Computed values

MnCr2O4 (Fd-3m) was studied in revTPSS, where its magnetic moment per atom equals 0.15 μB per atom. Experimentally, it has a saturation moment per atom of 0.171 μB (spinel).